First-principles data

compound; symmetry; system; functional; mean density of states in a window of roughly ±0.4 eV centred on EF [states/eV per atom]
HfZrNb4N2; P4mm, no. 99; superlattice period 1 + 1; GGA-PBEsol; 0.786